Simulation summary

- amorphous In-Zn oxide (In:Zn = 5:1), O atom (of a hydroxyl; neighbours In at 2.19 Å (which has 6 O), Zn at 2.24 Å (4 O), In at 2.27 Å (6 O); H at 0.991 Å; 0.99 Å from the defect) at interstitial H (charge -1; as a hydroxyl; nearest metals Zn at 2.1 Å, In at 2.5 Å, In at 2.5 Å, In at 2.6 Å and In at 3.2 Å): LAK ΔSCF on r2SCAN geometries (remark: a learned potential made the glass; it may ionize in a larger cell; metals trap two of the electrons, and in HSE06 such forms are almost never as stable as charge +1; without the cell's charged background, about 0.2 eV higher per unit of positive charge) core-electron binding energy shift ΔCEBE of O 1s from the O mean in the defect-free film 1.65 eV
- Cu in Fm-3m, freestanding (110) thin film (t = 1.77 nm), 14-layer slab: RPBE on rescaled r2SCAN geometries (remark: not checked against measurements) energy per atom relative to the bulk crystal at 0 K 0.110 eV atom⁻¹, effective surface energy γ_eff at 0 K (excess energy per nominal area) 1.29 J/m²
- alpha-Al2O3 in R-3c, K dopant on an Al site (K_Al), q = -2, K relaxed off-site, no electron–phonon scattering, defect density 1e20 cm⁻³: PBEsol (partly with r2SCAN force constants) + T-matrix and Boltzmann transport (remark: the same calculation in r2SCAN missed its lab check on dopants that give free carriers) mean rate of pure mass-difference scattering of phonons by defects at 2 THz 0.017 ns⁻¹, mean rate of pure mass-difference scattering of phonons by defects at 3 THz 0.099 ns⁻¹, mean rate of pure mass-difference scattering of phonons by defects at 4 THz 0.39 ns⁻¹, mean rate of pure mass-difference scattering of phonons by defects at 6 THz 4.6 ns⁻¹, mean rate of pure mass-difference scattering of phonons by defects at 8 THz 20 ns⁻¹, mean rate of pure mass-difference scattering of phonons by defects at 12 THz 15 ns⁻¹
- hcp Ru in P63/mmc, Ni on Ru's site next to a vacancy of Ru, in the lowest form on its migration path: DFT-r2SCAN (remark: a rival form or path lies close; the same calculation in PBEsol missed its lab check) defect relaxation volume -6.3 Å3
- bond scission in Ta(HF)NF2* to give TaNF2* and HF* on the N-terminated ε-TaN(10-11) slab: rev-vdW-DF2 (remark: this method missed its lab check; freeing the products takes more than this barrier; a reactant or product has no intact minimum; further bonds break past the saddle) activation barrier relative to the adsorbed reactant 0.11 eV
- wurtzite AlN in P63mc, interstitial vanadium (V, which isn't a vacancy), in the lowest form on its migration path: DFT-r2SCAN (remark: depends on the cell's size; a rival form or path lies close; the supercell may bias an open shell's anisotropy; not checked against measurements) P_min (q = +2, E_F at VBM), lowest principal value of the elastic dipole tensor P_ij (P > 0 for expansion) 10.7 eV, median eigenvalue of P_ij for q = +2 and E_F = E_v (positive = lattice expansion) 10.7 eV, P_max(q = +2, E_F = E_VBM), largest eigenvalue of the elastic dipole tensor (positive = expansion) 20.2 eV
- gallium nitride GaN, Mn dopant on a Ga site (Mn_Ga), M_tot = 3 μ_B at q = +1, M_tot = 4 μ_B at q = 0: HISS (remark: such values missed their lab check) relaxation energy in charge state +1, from the equilibrium geometry of charge state 0 0.59 eV, S (q = +1, from the q = 0 geometry) 11, effective phonon energy ħΩ in charge state +1, along the +1/0 configuration coordinate 49 meV, relaxation energy in charge state 0, from the equilibrium geometry of charge state +1 0.75 eV, S (q = 0, from the q = +1 geometry) 13, effective phonon energy ħΩ in charge state 0, along the +1/0 configuration coordinate 52 meV
- α-cristobalite SiO2(101) (4.9 single silanols nm⁻²) following replacement of 4.9 OH nm⁻² by Cl, surface unit cell of 1.63 nm²: HSE06//r2SCAN+rVV10 E_vac(modified) − E_vac(unmodified), each relative to the potential deep in the slab 0.60 eV
- a free-standing (101) film of 8 cation layers cut from polar orthorhombic (Pca21) Hf0.5Zr0.5O2, polar axis c, Hf and Zr in alternate planes, with 4 H2O taken up on each face and 1 × (H⁺ taken off on the positive face and H⁺ added on the negative face) per 37 Å² cell: PBEsol on r2SCAN+rVV10 geometries (remark: not checked against measurements; some molecules are loosely bound and turn easily; sensitive to the arrangement of H) vacuum level difference between the polar faces (positive minus negative) 1.25 eV
- reactant complex of the gas-phase ligand exchange Pt(CH3)3Cp + AlH3 → PtH(CH3)2Cp + AlH2(CH3), singlet state: PBE0-D3(BJ)//ωB97X-D3(BJ) (remark: not checked against measurements) 298 K enthalpy referenced to the isolated reactants -83.4 kJ/mol
- gaseous TeCl(OMe)⁺, doublet, cation of: chloro(methoxo)tellurium: ωB97X-D3(BJ) Te–Cl distance 2.241 Å, Te–O distance 1.862 Å, Cl–Te–O angle 102 degrees
- amorphous form of Ga2O3, O atom (bonded to 3 Ga; 2.85 Å from the defect) at an O vacancy (charge 0; the missing O was bonded to 3 Ga; nearest metals Ga at 1.5 Å, Ga at 1.6 Å, Ga at 2.5 Å, Ga at 3.3 Å and Ga at 3.3 Å): DFT-r2SCAN (remark: not checked against measurements; a learned potential made the glass; with the core hole its sign may differ) initial-state O 1s core-level binding energy shift relative to the O average in the defect-free film -0.30 eV, O 1s binding energy shift in the initial-state approximation, relative to the same atom without the defect -0.28 eV
- monoclinic HfO2, Fe dopant on a Hf site (Fe_Hf), charge +1, spin 5/2, about C1 symmetry, nucleus: Hf with 7 O at 2.04 to 2.25 Å, 3.13 Å from the atom with the most spin: DFT-HSE06 local spin population from Voronoi analysis 0.001 electrons, integrated d spin density inside the atomic PAW sphere -0.001 electrons
- SiH2F2 adsorbed on Si-terminated tetragonal WSi2(112): detailed balance with unit sticking on rev-vdW-DF2 (remark: this method missed its lab check on binding energies) log10 of the thermal desorption rate constant k_des in s⁻¹ at 200 °C 12.9, log10 of the thermal desorption rate constant k_des in s⁻¹ at 300 °C 13.2, log10 of the thermal desorption rate constant k_des in s⁻¹ at 400 °C 13.3
- gas-phase dissociative ionization e⁻ + Hdmpd → CH3C(CH)CH3⁺ (rearranged) + CH3CCH2 + 2 e⁻, parent molecule: 2,4-dimethyl-1,3-pentadiene: CCSD(T)//ωB97X-D3(BJ) 0 K thermochemical threshold energy 11.91 eV
- decomposition step of surface-bound cyclic CCCHCHCHCH to cyclic CCCCHCHCH plus adsorbed H on Ir(211): harmonic transition-state theory on RPBE//rev-vdW-DF2 log10 of the rate constant of the forward reaction in s⁻¹ at 200 °C 2.3, log10 of the rate constant of the forward reaction in s⁻¹ at 300 °C 4.2, log10 of the rate constant of the forward reaction in s⁻¹ at 400 °C 5.6, log10 of the reverse rate coefficient in s⁻¹ per surface site at 300 °C, for unit coverages of the reacting species 0.9
- bare C54-TiSi2(001), C atom (bonded to H and 2 C, and to Ti of the surface; one of 4 alike) of intact adsorbed CoCp2, coverage 0.64 per nm²: PBEsol ΔSCF on r2SCAN+rVV10 geometries (remark: not checked against measurements; the thin slab distorts; the surface is metastable, as it has a lower form; partly dissociated, with a bond stretched by over 18%) ΔE_B(C 1s) relative to C bound to 4 H in CH4(g), with the adsorbate-free work function φ added to the Fermi-referenced E_B -2.56 eV
- indium arsenide InAs, Ba dopant on an In site (Ba_In): r2SCAN+rVV10 with HSE06 band edges (remark: not converged with the cell's size; spin-orbit coupling matters here, and is left out; this method missed its lab check) (+1/0) level relative to the valence band maximum 0.20 eV, (+1/0) level's depth below the conduction band minimum 0.22 eV
- reaction GeFCl3(g) → GeFCl2(g) + Cl(g): ωB97M-V//ωB97X-D3(BJ) (remark: not checked against measurements) BDE at 0 K 3.84 eV
- HfSiO4 in I41/amd, interstitial H, charge 0, spin 1/2, about C2 symmetry, nucleus: O with 1 Si at 1.64 Å and 2 Hf at 2.14 to 2.21 Å, 2.04 Å from the atom with the most spin, mean of 2 alike: DD-PBE0 on HSE06 geometries (remark: this charge is never the stable one; the sign means little, as η is near 1) ¹⁷O quadrupolar coupling constant C_Q -2.85 MHz
- intermediate complex in the gas-phase oxidative addition reaction of RhCl(PF3) with SiH2Cl2 yielding RhH(SiHCl2)Cl(PF3), triplet electronic state, with both the bonds the reaction breaks and those it forms: ωB97X-D3(BJ) relative entropy at 298 K and 1 bar (vs. separated reactants) -152.8 J/(mol K), rhodium–chlorine interatomic distance for the additional bond joining the reactants 2.68 Å, Rh-Cl Mayer bond order (extra bond between the reactants) 0.30, net Hirshfeld charge on the first reactant moiety -0.09 e, sum of atomic spin populations over the first reactant 1.80
- reaction 3 MoI4(g) + 1/2 Si2Cl6(g) + 3/2 H2(g) → Mo3Si(s) + 6 I2(g) + 3 HCl(g): optB88-vdW//rev-vdW-DF2 (remark: this method missed its lab check, putting depositions too far uphill) reaction energy (electronic) 4.81 eV, reaction free energy ΔG(T = 200 °C, p_i = 1 bar for each gas) 2.62 eV, reaction free energy ΔG(T = 300 °C, p_i = 1 bar for each gas) 2.19 eV, reaction free energy ΔG(T = 400 °C, p_i = 1 bar for each gas) 1.77 eV
- gas-phase reaction TeMe(vinyl) → TeMe + vinyl: r2SCAN-D4//PBE0-D3(BJ) (remark: not checked against measurements; spin-orbit coupling is treated only roughly) bond dissociation energy at 298 K (as an enthalpy) 243.5 kJ/mol
- first transition state of Ge-O bond breaking in the aqueous etching of GeO2 by H2SO4 (modeled with the Ge(OH)3-OGe(OH)3 cluster), 3 further explicit waters, etchant at 1 mol/L, its parts already together, associative path; at this point: Ge-O forms and H transfer: ωB97M-V/SMD//B3LYP-D4 Wiberg index of the scissile Ge–O bond to the leaving group 0.72, IAO charge on the central Ge atom 1.75 e, leaving O atom charge (IAO) -0.92 e, Ge-O WBO (bond being formed) 0.36
- SiO2 on strained Si0.75Ge0.25(001), lattice-matched in-plane to Si, Si dangling bond (backed by two Si and one Ge, a centre of the Pb family) near the interface, 0.9 Å into the Si0.75Ge0.25 from interface 1, total charge 0, reaction: Si-Cl + H2O → Si-OH + HCl: r2SCAN+rVV10 + transition-state theory with a kT/h prefactor (remark: one path at one site in one model; not checked against measurements) log10(k_forward [s⁻¹]), ZPE included, at 125 °C 4.8, log10(k_forward [s⁻¹]), ZPE included, at 400 °C 8.4, log10 of the backward rate constant in s⁻¹, including ZPE correction, at 125 °C 9.6, log10 of the backward rate constant in s⁻¹, including ZPE correction, at 400 °C 11.2
- S substituting for Cu at the (101)[010] symmetric tilt grain boundary in θ-CuAl2, one solute atom per 0.92 nm²: RPBE (remark: not checked against measurements; a lower structure of the clean boundary exists) Rice-Wang strengthening energy per solute atom (positive = strengthening, negative = embrittling), solute left at its as-cleaved site -1.30 eV
- Σ73 (981)[-111] symmetric tilt grain boundary in fcc Al: DFT-r2SCAN (remark: a lower structure may exist; may depend on the cell's size) smallest distance between two Al atoms 2.57 Å
- an isolated pair of neutral Br and Rb atoms, lowest electronic state found, relative to the separate atoms: scalar-relativistic PBE0 (remark: not checked against measurements) interaction energy ΔE_int at 1.3 Å 57.12 eV, interaction energy ΔE_int at 1.4 Å 40.18 eV, interaction energy ΔE_int at 1.5 Å 28.56 eV, interaction energy ΔE_int at 1.6 Å 20.33 eV, interaction energy ΔE_int at 1.8 Å 8.870 eV, interaction energy ΔE_int at 2 Å 2.522 eV
- gaseous TaI, name: tantalum monoiodide: binary-encounter-Bethe (BEB) theory on Hartree-Fock orbitals with an ωB97M-V threshold (remark: not checked against measurements; Hartree-Fock's electronic state may differ from DFT's; a ground state's spin is unsure) total electron-impact ionization cross section at 8 eV 0.207 Å², total electron-impact ionization cross section at 10 eV 0.938 Å², total electron-impact ionization cross section at 12 eV 2.54 Å², total electron-impact ionization cross section at 15 eV 5.01 Å², total electron-impact ionization cross section at 20 eV 7.84 Å², total electron-impact ionization cross section at 30 eV 10.6 Å²
- surface reaction CHCHCHCC(ad) → CHCHCH(ad) + C2(ad) on Si-terminated CoSi2(111) after deposition of 16.1 Si atoms/nm², 1.12 nm² surface supercell: rev-vdW-DF2 (remark: this method missed its lab check on clean surfaces' barriers; the surface itself rearranges; the products may have a lower form, or attract) reverse barrier height, E_b,rev, from products at infinite separation on the surface 0.06 eV
- HF-induced B–O bond rupture in aqueous solution for the borosilicate glass model B(OH)2-OSi(OH)3, 3 extra explicit H2O, [etchant] = 1 M, associative alternative to the lowest pathway found: DLPNO-CCSD(T)/CBS//B3LYP-D4 plus ωB97M-V/SMD solvation (remark: this method missed its lab check) ΔG‡ at 25 °C (maximum rise in G from the reactants or any prior minimum) 60.1 kJ/mol
- gas-phase ion-pair formation e⁻ + NHiPr → (CH3)2CNH⁺ + H⁻ + e⁻, parent molecule: isopropylaminyl radical: ωB97M-V//ωB97X-D3(BJ) (remark: not checked against measurements) 0 K thermochemical threshold energy 9.23 eV